First-principles data

At the HSE06-D3(BJ) on r2SCAN+rVV10 geometries level, free-standing monolayer h-BN with one H-functionalized pore (six-atom ring vacancy, one H at each of the 6 rim sites) and a single HF molecule on the sheet (remark: r2SCAN+rVV10 missed its lab check on the few such cases measured) shows an adsorption energy (in its physisorption well, negative if bound) of -0.250 eV.
At the r2SCAN ΔSCF level, a Zn atom (neighbours O at 1.88, 1.98 and 2.06 Å; H at 1.71 Å; nearest metal Ga at 2.81 Å; 1.71 Å from the defect) at an O vacancy holding one H (charge +1; as H on metal; the missing O was bonded to 1 Ga and 2 Zn; nearest metals Zn at 1.9 Å, Zn at 2.1 Å, Ga at 2.1 Å, Zn at 2.8 Å and In at 3.3 Å) in InGaZnO4 with an amorphous structure (remark: not checked against measurements; a learned potential made the glass; includes a lasting rearrangement of the glass; without the cell's charged background, about 0.2 eV higher per unit of positive charge) shows a core-level Zn 2p binding-energy shift (relative to its element's mean in the defect-free film) of 0.39 eV.